First-principles data

Compound; Symmetry; System; Theory; Remark; top zone-centre optical mode [cm^-1]
Zn7S5Te2; R3m, no. 160; -; GGA-PBEsol; without LO-TO splitting; 333
NaSr2LaSe4; P2/m, no. 10; biaxially strained by -1.5% in the (001) plane, cell otherwise fixed; r²SCAN; without LO-TO splitting; 186
La2CoSn; R3m, no. 160; -; PET-OMat-S (machine-learned potential); without LO-TO splitting; 187
AgSb3O6; P2/m, no. 10; -; HSE; without LO-TO splitting; 697
Al5As4Sb; R3m, no. 160; -; SevenNet-0 (machine-learned potential); without LO-TO splitting; 329
RbMg4Sb3; P4/mmm, no. 123; -; GGA-PBEsol; without LO-TO splitting; 273
MgCdZn3S5; R3m, no. 160; +2% strain along [1-100], no Poisson relaxation; GGA-PBEsol; without LO-TO splitting; 379
ZrTeHI; R3m; -; HSE06+D3; without LO-TO splitting; 979
LuSbS4; C2/c, no. 15; -; GGA-PBEsol; "doubtful: it relaxed to a cell whose proportions differ from the given one's by over 8%; without LO-TO splitting"; 339
PdGaAl; F-43m, no. 216; -; r²SCAN; without LO-TO splitting; 249
SiGe7; P-4m2, no. 115; at 4 GPa; PET-MAD-S 1.6 (machine-learned potential); without LO-TO splitting; 409
SrIrCuZn; R3m; -1% uniaxial strain along [1-100]; r²SCAN; without LO-TO splitting; 247
Ga2AlAs3; P3m1, no. 156; +3.6% equibiaxial strain in (0001); GGA-PBEsol; without LO-TO splitting; 359
TiCu2Zn; F-43m; -; GGA-PBEsol; without LO-TO splitting; 282
Sr3La2O5Te; P4/mmm, no. 123; -; SevenNet-l3i5 (machine-learned potential); "doubtful: it relaxed to a cell whose proportions differ from the given one's by over 8%; without LO-TO splitting"; 427
Rb2LiIrI6; P-3m1, no. 164; at 4 GPa; optB88-vdW; without LO-TO splitting; 316
Pb2Cd2S3Se; R-3m; -; r²SCAN; without LO-TO splitting; 251
Fe2Sb2O7; C2/m, no. 12; fixed Fe2As2O7 cell; r²SCAN; "doubtful: it relaxed to a cell whose proportions differ from the given one's by over 8%; without LO-TO splitting"; 932
NaRa2O6Cl; Fm-3m; -; PET-MAD-S 1.6 (machine-learned potential); without LO-TO splitting; 667
MgV2Rh3; P4/mmm; -; GGA-PBEsol; without LO-TO splitting; 294
GaB4P4Sb; I-4, no. 82; -; GGA-PBEsol; without LO-TO splitting; 738
CaTl2O2; R-3m, no. 166; -; r²SCAN+D3(BJ); without LO-TO splitting; 459
SrHgSi; P63/mmc, no. 194; -; SOGGA; without LO-TO splitting; 275
CrB4; Immm, no. 71; -1.6% equibiaxial strain in (001); GGA-PBEsol; without LO-TO splitting; 979